{"formula": "non-crystalline In-Zn oxide of metal composition In:Zn = 1:5", "case": "O atom (bonded to 4 Zn; 3.42 Å from the defect) at an O vacancy holding two H (charge +2; as one H on metal and a hydroxyl; the missing O was bonded to 1 In and 3 Zn; nearest metals Zn at 1.9 Å, Zn at 2.2 Å, In at 2.3 Å, Zn at 2.8 Å and Zn at 3.1 Å)", "xc": "LAK on r²SCAN geometries", "remark": "such values missed their lab check; a learned potential made the glass", "C_Q(¹⁷O) [MHz]": -2.13}
{"formula": "amorphous In-Ga-Zn oxide (In:Ga:Zn = 2:1:1)", "case": "O atom (of those within 4 Å) whose 1s level changes most at an O vacancy holding one H (charge +1)", "xc": "r²SCAN ΔSCF", "remark": "not checked against measurements; a learned potential made the glass; some sites include a lasting rearrangement of the glass", "1σ scatter in ΔE_B(O 1s) over 20 sites [eV]": 0.36}
{"formula": "gas-phase dissociation GeMe3(NHMe) → GeMe3 + NHMe", "xc": "ωB97M-V//ωB97X-D3(BJ)", "remark": "not checked against measurements", "BDE at 0 K [eV]": 3.48}
{"formula": "InGaZnO4 in the amorphous phase", "case": "Ga atom (neighbours O at 1.88, 1.89, 2.08 and 2.22 Å; H at 1.54 Å; nearest metal Zn at 2.90 Å; 1.54 Å from the defect) at interstitial H (charge -1; as H on metal; nearest metals Ga at 1.5 Å, Zn at 2.3 Å, Ga at 2.5 Å, Ga at 2.9 Å and Zn at 3.0 Å)", "xc": "LAK on r²SCAN geometries", "remark": "such values missed their lab check; a learned potential made the glass; the structure isn't a minimum in HSE06; usually not the lowest form at this charge", "quadrupole interaction constant C_Q of the ⁷¹Ga nucleus [MHz]": -37.0, "asymmetry parameter η of the electric field gradient tensor": 0.41}
{"formula": "bond scission of adsorbed CHCHC that gives CCHC* and H* on cobalt (0001)", "xc": "RPBE//rev-vdW-DF2", "remark": "not checked against measurements", "reaction energy at infinite separation of the adsorbed species [eV]": 0.17}
{"formula": "fcc iridium", "case": "Cr_Ir", "xc": "DFT (PBEsol)", "remark": "it may have changed its form; this method missed its lab check", "ΔE_f at a hydrostatic volume change ΔV/V_0 = +1.5% [meV]": 89, "change in defect formation energy at +2% biaxial strain in the (111) plane [meV]": 155}
{"formula": "fluorite-type NiSi2(111) (Si termination) annealed after random deposition of 8.0 carbon atoms per nm²", "case": "mean of 2 samples, cut with its top layer 0.78 Å above the next (Ni) layer, 151 Å² surface cell", "xc": "r2SCAN meta-GGA", "remark": "not checked against measurements", "share of surface-reflected electrons that conserve k∥": 0.56, "interband reflection probability of electrons": 0.38}
{"formula": "bare Si(100) in the p(2×2) buckled-dimer reconstruction", "case": "Cl atom (bonded to Si of the surface) of reacted SiH2Cl2 (split into ClH2Si (on Si) and Cl (on Si)), coverage 0.85 per nm²", "xc": "HSE06 ΔSCF on r²SCAN+rVV10 geometries", "remark": "not checked against measurements; other products may be lower", "ΔBE(Cl 2p3/2) vs. Cl bonded to Si in SiH2Cl2(g) [eV]": -2.43}
{"formula": "GaSb (gallium antimonide)", "sg": "F-43m", "case": "Shockley partial with its Burgers vector at 30° to the dislocation line, Burgers vector 1/6⟨112⟩, line along ⟨110⟩, glide plane (111), core structure: Ga core: glide set, with its core atoms paired along the line; Sb core: glide set, unreconstructed, dipole array with cores 21 Å apart", "xc": "dielectric-dependent r²SCAN hybrid on r²SCAN geometries", "remark": "the same calculation in r2SCAN missed its lab check; the cell has little or no gap, so it may not be converged; an electronic state is unsure; the structures' cores lie at unlike spacings", "core energy relative to the lowest-energy core structure in r2SCAN, average of the Ga and Sb cores [eV/Å]": 0.049}
{"formula": "gas-phase dissociative electron attachment e⁻ + SnCl3(NMe2) → SnCl3⁻ + NMe2", "xc": "B2GP-PLYP-D3(BJ)//ωB97X-D3(BJ)", "remark": "not checked against measurements", "thermochemical threshold E_th(0 K) [eV]": -1.59}
{"formula": "PdIn", "sg": "Pm-3m", "xc": "RPBE + Boltzmann transport with electron-phonon scattering", "remark": "the same calculation in r2SCAN missed its lab check on Hall coefficients for a constant mean free path", "ordinary R_H at 295 K (low-field limit, negative if electron-like) [×10⁻¹⁰ m³/C]": 0.498, "μ_Hall (T = 295 K, e-ph scattering only) [cm2/V·s]": 2.6}
{"formula": "Si0.5Ge0.5(100)-(2×1) with H-capped dimers (one H per dimer atom) and adsorbed RuO4", "case": "coverage 0.82 per nm², reacted: split into RuO3 (on Ge and Si) and O (on Si), 1 Ru-O bond opened", "xc": "HSE06-D3//r²SCAN+rVV10", "remark": "not checked against measurements; one random arrangement of the alloy; other products may be lower", "reaction energy for chemisorption from the gas, with reaction at the surface (negative = exothermic) [eV]": -5.46}
{"formula": "SiCl2I2* on Si-terminated TiSi(210) (cell axes b < c < a)", "xc": "r²SCAN+rVV10//rev-vdW-DF2", "remark": "the same calculation in rev-vdW-DF2 missed its lab check on binding energies; an adsorbate has partly split; some starts fell apart, so it may be short-lived", "Gibbs adsorption energy within the harmonic approximation at 200 °C and 10 Pa [eV]": -0.61, "Gibbs adsorption energy within the harmonic approximation at 300 °C and 10 Pa [eV]": -0.35, "Gibbs adsorption energy within the harmonic approximation at 400 °C and 10 Pa [eV]": -0.09}
{"formula": "cubic BAs", "sg": "F-43m", "case": "vacancy of B, net spin 2 μB at charge -1 and 1 μB at charge -2", "xc": "HISS", "remark": "the spin is unsure; such values missed their lab check", "relaxation energy in charge state -1, from the equilibrium geometry of charge state -2 [eV]": 0.15, "Huang–Rhys factor on the q = -1 potential energy surface, starting from the q = -2 structure": 6.6, "energy of the effective phonon mode at charge -1, 1D configuration coordinate for the -1/-2 transition [meV]": 22, "relaxation energy in charge state -2, from the equilibrium geometry of charge state -1 [eV]": 0.15, "Huang–Rhys factor on the q = -2 potential energy surface, starting from the q = -1 structure": 6.3, "energy of the effective phonon mode at charge -2, 1D configuration coordinate for the -1/-2 transition [meV]": 23}
{"formula": "unimolecular dissociation pathway Rh(PF3)3⁻ → PF3⁻ + Rh(PF3)2 in vacuum", "xc": "ωB97M-V//ωB97X-D3(BJ)", "remark": "not checked against measurements", "dissociation energy D_0 [eV]": 4.79}
{"formula": "slab model of the orthorhombic Pca21 Hf0.5Zr0.5O2 (001) surface (free-standing, 6 cation layers)", "case": "polar axis c, Hf and Zr in alternate planes, with 1 HF taken up on each face per 26 Å² cell, faces named by its polarization as cut", "xc": "r²SCAN+rVV10", "remark": "not checked against measurements; the film left that phase as it relaxed, and what it became depends on the search", "⟨q_Bader⟩ of cations in cation layer 1 (numbered from the surface that P points to) [e]": 2.64, "⟨q_Bader⟩ of cations in cation layer 2 (numbered from the surface that P points to) [e]": 2.66, "⟨q_Bader⟩ of cations in cation layer 3 (numbered from the surface that P points to) [e]": 2.66, "⟨q_Bader⟩ of cations in cation layer 4 (numbered from the surface that P points to) [e]": 2.66, "⟨q_Bader⟩ of cations in cation layer 5 (numbered from the surface that P points to) [e]": 2.66, "⟨q_Bader⟩ of cations in cation layer 6 (numbered from the surface that P points to) [e]": 2.64}
{"formula": "Zn segregated at the Σ9 (114)[1-10] symmetric tilt grain boundary in bcc Mo", "case": "one solute atom per 0.84 nm²", "xc": "RPBE", "remark": "only its sign in r2SCAN was checked against measurements", "free-surface minus interface segregation energy per solute atom (Rice-Wang, negative = embrittling), with the most stable site on either fracture surface [eV]": -1.21}
{"formula": "RuO2(ads) → RuO(ads) + O(ads) on Ru(0001) at a C precoverage of 3.9 nm⁻²", "case": "1.02 nm² cell", "xc": "harmonic transition-state theory on rev-vdW-DF2", "remark": "this method missed its lab check on clean surfaces' barriers; the search may have missed a lower arrangement of the layer; any barrier to entering the layer is left out", "log10(s_r) at 300 °C, with s_r the reactive sticking coefficient without blocking by the layer": 0.0}
{"formula": "H_i in a-Ga2O3", "case": "180-atom sample no. 3, Fermi level at the conduction band minimum, against ½H2", "xc": "DD-PBE0", "remark": "a learned potential made the glass; not checked against measurements", "defect formation energy at the lowest-energy site, q = +1 [eV]": 0.26, "defect formation energy at the lowest-energy site (q = -1, only the hydride counted for q = -1) [eV]": -0.23}
{"formula": "non-crystalline Al2O3 carrying 7.2 OH per nm² of surface", "case": "Cl atom (bonded to Al of the surface) of reacted HCl (split into Cl (on Al) and H (on O)), coverage 0.90 per nm²", "xc": "r²SCAN ΔSCF on r²SCAN+rVV10 geometries", "remark": "not checked against measurements; one small patch, and a learned potential made the glass; the surface is metastable, as it has a lower form; other products may be lower", "ΔBE(Cl 2p3/2) vs. Cl bonded to H in HCl(g) [eV]": -3.29, "Cl 2p3/2 BE shift, initial-state part (reference: Cl bonded to H in gas-phase HCl) [eV]": -1.48, "final-state effect on the Cl 2p3/2 core-electron binding energy shift from Cl bonded to H in gaseous HCl [eV]": -1.81}
{"formula": "clean Cu(100) slab", "case": "etch step HF(g) → F (on 2 Cu) + H (on 2 Cu) (HF breaking its H-F bond), 1.01 nm² cell", "xc": "r²SCAN+rVV10", "remark": "not checked against measurements", "activation energy from the adsorbed state [eV]": 0.46, "TS energy relative to separated reactants [eV]": 0.21, "barrier height for the reverse reaction [eV]": 0.96, "effective barrier, defined as the largest rise from any state to a later state [eV]": 0.46}
{"formula": "gaseous CHF2CFOCH2CF3", "xc": "ωB97M-V//ωB97X-D3(BJ)", "remark": "not checked against measurements", "first adiabatic ionization energy [eV]": 7.49}
{"formula": "amorphous In-Ga-Zn oxide (In:Ga:Zn = 1:1:2)", "case": "H atom (of a hydroxyl; nearest O at 0.969 and 2.38 Å; its O has Zn at 1.99 Å (which has 4 O), Zn at 2.19 Å (5 O), In at 2.28 Å (6 O)) at interstitial H (charge -1; as a hydroxyl; nearest metals Zn at 2.4 Å, Zn at 2.5 Å, In at 2.7 Å, Zn at 2.8 Å and Zn at 3.3 Å)", "xc": "HSE06 on r²SCAN geometries", "remark": "such values missed their lab check, which had only other elements; a learned potential made the glass; metals trap two of the electrons, and in HSE06 such forms are almost never as stable as charge +1; includes a lasting rearrangement of the glass", "nuclear quadrupole coupling constant C_Q of ²H [MHz]": 0.294, "asymmetry parameter η of the electric field gradient tensor": 0.06}
{"formula": "the 180° domain wall on (10-10) in R3c LiNbO3", "case": "the X wall, at +3% biaxial strain across the polar axis", "xc": "r²SCAN+rVV10", "remark": "not checked against measurements; the cell's two walls differ", "DW energy [mJ/m²]": 182, "activation energy per unit area for moving the entire domain wall one step [mJ/m²]": 18.0}
{"formula": "the gas-phase reaction BF3 → BF2 + F", "xc": "a collision-limit estimate on ωB97M-V//PBE0-D3(BJ)", "remark": "not checked against measurements", "log10 of the upper-bound first-order rate constant (s⁻¹) in the high-pressure limit at 200 °C": -60.8, "log10 of the upper-bound first-order rate constant (s⁻¹) in the high-pressure limit at 300 °C": -47.0, "log10 of the upper-bound first-order rate constant (s⁻¹) in the high-pressure limit at 400 °C": -37.4}
{"formula": "electron-impact ion-pair formation from gas-phase GaF2(NH2) giving GaF(NH2)⁺ and F⁻", "xc": "ωB97M-V//ωB97X-D3(BJ)", "remark": "not checked against measurements", "thermochemical threshold E_th(0 K) [eV]": 9.89}
{"formula": "reaction Ir(Me-amd)(CO)2(g) + SiH3CH3(g) → IrSi(s) + 3/2 CH3CHNCH3(g) + 1/2 CH2NH(g) + 2 CO(g) + 3/2 H2(g)", "case": "Me-amd: N,N'-dimethylacetamidinate", "xc": "r²SCAN+rVV10//rev-vdW-DF2", "remark": "this method missed its lab check, putting depositions too far uphill", "electronic energy change of the reaction, ΔE [eV]": 1.12, "Δ_rG at 200 °C, p_i = 1 bar for every gas [eV]": -1.29, "Δ_rG at 300 °C, p_i = 1 bar for every gas [eV]": -1.74, "Δ_rG at 400 °C, p_i = 1 bar for every gas [eV]": -2.19}
{"formula": "non-crystalline SiO2 with 4.1 surface OH groups per square nanometer", "case": "reaction O-H* + Mo(C6H6)2 → O-Mo(C6H6)(C6H6·H)* at a full inhibitor layer of acetic acid (bound by AcOH + OH* → C2H3O2* + H2O; 3.4 per nm²), less one molecule per cell,, 1.45 nm² cell", "xc": "r²SCAN+rVV10", "remark": "not checked against measurements; an unconfirmed saddle; one patch of a glass that a learned potential made; the slab has a lower form", "activation barrier from the adsorbed state [eV]": 1.75}
{"formula": "Sr-doped polar orthorhombic Hf0.5Zr0.5O2 (Pca2₁) with Sr on 3.12% of cation sites and charge-compensating vacancies on 1.56% of O sites", "case": "(001) film at +2% biaxial strain, one quasi-random Zr16Hf15SrO63 cell, single domain, axis 1 the long one and 3 along the polarization as counted from fluorite", "xc": "r²SCAN+rVV10", "remark": "not checked against measurements", "piezoelectric modulus e33 [C/m²]": -2.10, "piezoelectric modulus e31 [C/m²]": -2.85, "piezoelectric modulus e32 [C/m²]": -2.06, "piezoelectric modulus e15 [C/m²]": -0.56, "piezoelectric modulus e24 [C/m²]": 0.42}
{"formula": "aqueous cleavage of the Si-O bond of SiH2(SiH3)-OH (a cluster model of silicon) by HF with H3O⁺", "case": "3 further explicit waters, etchant at 1 mol/L, its parts already together, associative path", "xc": "ωB97M-V/SMD//B3LYP-D4", "remark": "this method missed its lab check; the change with temperature is unreliable", "Gibbs free energy barrier at 80 °C (largest rise from the reactants or any preceding minimum) [kJ/mol]": 55.5, "lg(k/s⁻¹) per bond from Eyring theory at 80 °C and c(preassociated etchant) = 1 mol/L": 4.7}
{"formula": "HfO2 glass", "case": "reaction Hf-O + H2O → Hf-OH + H-O of one molecule with one Hf-O bond, at one 1.92 Å bond picked for a low transition state and for a low product, with the attacked Hf bonded to 7 O, and the leaving O to 2 Hf at an angle of 113° to the bond, with the molecule beside it, before it reacts", "xc": "r²SCAN+rVV10", "remark": "a learned potential made the glass; other bonds change too", "r(Hf_attacked–O_leaving) [Å]": 1.94, "Hf–O distance (attacked atom to the molecule's O) [Å]": 2.55, "distance d(O–H) between the molecule's O and the H being transferred [Å]": 0.97, "separation between the departing oxygen and the hydrogen being transferred [Å]": 2.34}
{"formula": "gas-phase dissociative electron attachment e⁻ + AlF3(NHMe2) → AlF2(NHMe2)⁻ (as loosely held pieces) + F", "xc": "r²SCAN-D4//ωB97X-D3(BJ)", "remark": "not checked against measurements", "thermochemical threshold E_th(0 K) [eV]": 6.27}